compound, symmetry, theory, E_f [eV per atom], experimental value
Li5Pt2, Ibam, r2SCAN+rVV10, -0.3, -
InSn2I5, No. 140, r²SCAN, -0.5, -
β-SrCN2, R-3m, optB86b-vdW, -1.0, SrCN2 (phase not stated): formation enthalpy = -72.5 kcal/mol (298 K)
BiIn3O6, R3, r²SCAN, -1.7, -
K2Se5, No. 63, r2SCAN+rVV10, -0.7, -
MgPd6PbB, F-43m, r²SCAN, -0.4, -
IrSbS, No. 14, r²SCAN, -0.6, -
HfNb2Cd, No. 35, r2SCAN+rVV10, 0.1, -
Be4Al3B4, No. 139, PBEsol, 0.0, -
RaCd2As2, No. 139, r2SCAN+rVV10, -0.7, -
Li3Bi2ScS6, No. 164, r²SCAN, -1.2, -
Pb3Ti3O6(BO3)2, No. 157, r²SCAN, -2.5, -
LuBi3O4Cl4, No. 38, r2SCAN+D4, -2.0, -
CuMo3Te3, No. 176, r2SCAN+rVV10, -0.1, -
Na2BeFeF6, No. 71, r2SCAN+U, -2.9, -
Tc3Sb7, No. 229, r²SCAN, -0.1, -
ScGe2As3S, P3m1, r2SCAN+rVV10, -0.6, -
Ta2NbRu, Fm-3m, r²SCAN, -0.3, -
ZrTeSe, No. 164, r2SCAN+rVV10, -1.3, -
CaBiO2I, No. 63, HSE06, -1.8, -
CsAsO2, No. 46, r2SCAN+rVV10, -1.6, -
Bi2InPSe3, No. 160, rev-vdW-DF2, -0.3, -
Sc3RuC4, No. 71, LDA, -0.6, -
CsRbSeO3, No. 164, r²SCAN, -1.6, -